crystal, symmetry, case, method, remark, result
elementary step *WO2Cl2 + *SiH3 → *WO2Cl + *SiH3Cl on the W(110) surface, -, -, harmonic transition-state theory on RPBE//rev-vdW-DF2, -, "log10 kb (s⁻¹ per site, unit coverages) at 300 °C 2.3"
"(0001) face of low quartz (α-SiO2), terminated by geminal silanols at 9.7 per nm²", -, "C atom (in C3H10N, which has no bond to the surface; bonded to 3 H and N) of reacted HNEtMe (turned into C3H10N (with H from the slab, with no bond to the surface)), adsorbed at an areal density of 0.70/nm²", PBEsol ΔSCF on r²SCAN+rVV10 geometries, "its lab check passed, but had no case like this; other products may be lower", C 1s core-electron binding energy (CEBE) from the adsorbate-free substrate's vacuum level on a scale anchored to one measured line 292.28 eV
a-Si3N4 with an areal density of 4.3 per nm² for NH2 and 4.3 per nm² for NH, -, "reaction N-H* + MoO2Cl2 → N-MoO2Cl* + HCl at a full inhibitor layer of benzotriazole (bound by benzotriazole + NH2* → C6H4N3* + NH3; 3.4 per nm²), less one molecule per cell,, 10 Pa gas pressure, 1.16 nm² cell", transition-state theory on HSE06-D3(BJ)//r²SCAN+rVV10, not checked against measurements; its edge-sharing tetrahedra may be unusually reactive; one patch of a glass that a learned potential made; the slab has a lower form; with estimated vibrations, "log10 of the site-normalised net rate (s⁻¹) at 250 °C, parallel reactions not considered -2.5; log10 of the site-normalised net rate (s⁻¹) at 400 °C, parallel reactions not considered -2.0; log10 of the site-normalised net rate (s⁻¹) at 550 °C, parallel reactions not considered -1.6"
tungstenite (S2W), P63/mmc, "Cl_S, 2H polytype, at the measured lattice, charge +1, atom: S with 3 W at 2.40 Å, 3.2 Å from the defect", r²SCAN ΔSCF, "such values missed their lab check, which had only other elements", "ΔBE(S 2p) vs. defect-free bulk 0.54 eV; S 2p BE shift due to initial-state effects, relative to the perfect lattice 0.53 eV; screening contribution to the S 2p binding-energy shift with respect to the pristine crystal 0.01 eV"
"hydroxylated wurtzite ZnO(0001), with 5.6 bridging OH per nm²", -, "surface Zn atom (bonded to 4 O; 1.2 Å below the adsorbate-free surface's top heavy atom; one of 2 alike) beside the adsorbed product of the step OH* + aniline → NHPh* + H2O, coverage 0.92 per nm²", r²SCAN ΔSCF on r²SCAN+rVV10 geometries, the slab has an unscreened polarization field; the slab's own field lowers the top's lines by roughly 0.2 eV against the substrate's; the product may have lower forms, EB(Zn 2p3/2) − EB(substrate Zn 2p3/2) 0.30 eV; ΔBE_initial(Zn 2p3/2) vs. substrate peak 0.17 eV
gas-phase reaction Zr(NMe2)3(OMe) → Zr(NMe2)2(OMe) + NMe2, -, -, a collision-limit estimate on r²SCAN-D4//PBE0-D3(BJ), not checked against measurements, log10 of the upper limit to the high-pressure-limit rate constant (s⁻¹) at 200 °C -17.4; log10 of the upper limit to the high-pressure-limit rate constant (s⁻¹) at 300 °C -10.9; log10 of the upper limit to the high-pressure-limit rate constant (s⁻¹) at 400 °C -6.3
"fluorinated beta-Ga2O3(010), 11.6 F/nm²", -, "ligand transfer F* + SiHCl(CH3)2 → Cl* + SiHF(CH3)2, which hands Cl to a top Ga atom (originally bonded to 3 F and 2 O), 1.37 nm² supercell", transition-state theory on HSE06-D3(BJ)//r²SCAN+rVV10, "r2SCAN+rVV10 missed its lab check on barriers; the surface is metastable, as it has a lower form", "log10 of the pseudo-first-order rate constant in s⁻¹ per free site, from the gas at 1 Torr and 150 °C 3.5; log10 of the pseudo-first-order rate constant in s⁻¹ per free site, from the gas at 1 Torr and 250 °C 2.8; log10 of the pseudo-first-order rate constant in s⁻¹ per free site, from the gas at 1 Torr and 350 °C 2.3; log10 of the first-order rate constant in s⁻¹ for reaction of the adsorbed reactant at 150 °C 4.0; log10 of the first-order rate constant in s⁻¹ for reaction of the adsorbed reactant at 250 °C 5.4; log10 of the first-order rate constant in s⁻¹ for reaction of the adsorbed reactant at 350 °C 6.4"
2H-WS2 (P63/mmc) with N on 2.08% of the S sites (7.7×10²⁰ cm⁻³), -, "bulk layered crystal, periodic array of neutral dopants, at the undoped r2SCAN+rVV10 lattice, no spin-orbit coupling", r²SCAN on r²SCAN+rVV10 geometries, not checked against measurements, ΔEV on doping (host-core aligned) 0.169 eV; VBM spectral weight 82 %; N character at the top of the valence band 5.0 %; ΔEC on doping (host-core aligned) 0.065 eV; Bloch character retained by the conduction band edge 94 %; N contribution to the conduction band minimum 0.2 %